Computed values

compound, case, theory, remark, "adsorption energy for molecular (undissociated) adsorption, negative if favourable [eV]"
hydroxylated m-ZrO₂(-111) surface (4.5 bridging OH/nm²), "(cyclopentadienyl)trimethoxohafnium adsorbed, 1.33 nm² periodic slab model", HSE06-D3(BJ)//r²SCAN+rVV10, not checked against measurements; includes a rearrangement of the surface, -3.74
OH-terminated amorphous Al₂O₃ (7.2 OH nm⁻²), "Mo(CO)6 adsorbed on a full inhibitor layer of CF3COOH (bound by CF3COOH + OH* → C2O2F3* + H2O; 3.6 per nm²), 1.11 nm² periodic slab model", optB88-vdW//r²SCAN+rVV10, not checked against measurements; one patch of a glass that a learned potential made; the slab has a lower form, -0.79